First-principles data

1. GeTeH2 [Cm]: HSE06 hybrid DFT calculated direct gap E_g,dir 2.731 eV
2. hcp Ar, at p = 4 GPa: r2SCAN meta-GGA calculated direct gap E_g,dir 10.06 eV [observed: Ar (solid, Fm-3m) at ambient pressure: band gap 14.16 eV]
3. LiNbO3-type MgTiO3 [R3c], (10-10) biaxial strain, ε = +2%: DD-r2SCANH calculated direct gap E_g,dir 6.032 eV [observed: unstrained MgTiO3 (R-3): band gap 3.7 eV (298 K)]
4. CdZn4Se4Te [R3m], under biaxial strain of +1.6% in the (11-20) plane, other dimensions fixed: M08-HX calculated direct gap E_g,dir 3.038 eV
5. ScGaAl2N4 [Pm], at p = 8 GPa: r2SCAN meta-GGA calculated direct gap E_g,dir 3.804 eV
6. PbMg4SeTe4 [I4/mmm], at 4 GPa: SCAN+rVV10 calculated direct gap E_g,dir 1.112 eV
7. Al3AsSb2 [I-4m2], +3% uniaxial strain along [001], other dimensions held: TASK calculated direct gap E_g,dir 1.968 eV
8. Pb6HgS6Se [R3m]: r2SCAN meta-GGA calculated direct gap E_g,dir 1.138 eV
9. BaIn2TeSe3 [C2], -3% biaxial strain in the (100) plane, other dimensions held: rev-vdW-DF2 calculated direct gap E_g,dir 1.494 eV
10. CaLa2O4 [Fd-3m]: MS0 calculated direct gap E_g,dir 4.415 eV
11. Nb2MoO8 [P1], (001) biaxial strain, ε = +1.6%: HSE06 hybrid DFT calculated direct gap E_g,dir 3.954 eV
12. PbSn4O9 [C2]: r2SCAN meta-GGA calculated direct gap E_g,dir 3.087 eV